Compound; Space group; Case; Method; Remark; Result
TiZrHf2N4; C2/m; (010) facet, thickness t = 6.3 Å; MACE-MPA-0 (machine-learned potential); -; surface energy 2.44 J/m²
ordered In0.5Al0.5Sb; R3m; indium-site cadmium, -1% (0001) biaxial strain ({111} of the parent cubic lattice), 1 out of 7 replaced; SevenNet-0 (machine-learned potential); -; substitution energy -0.10 eV
Sn4PdNiRu2Ta4; I-4; -; PBEsol; -; electron effective mass 0.62 electron masses
PdSe2; Pbca; palladium-site iridium, site fraction 1/8; TM; doubtful: it includes the strain energy of another functional's geometry; substitution energy -0.07 eV
Zr4Hf4C7N; Cm; -; PBEsol; -; density of states within about 0.4 eV of the Fermi level 0.175 states/eV per atom
ordered Mg0.125Zn0.875O; I-4m2; zinc-site copper (site 2 of 2), site fraction 1/14; PBEsol; -; "net spin moment of the cell 0.999 μB; largest spin moment on one atom 0.548 μB"
FeLaSi3; I4mm; (100) facet, thickness t = 4.1 Å; HISS; -; calculated band gap 0.00 eV
InAu5; P2/m; -; r2SCAN; -; density of states within about 0.2 eV of the Fermi level 0.284 states/eV per atom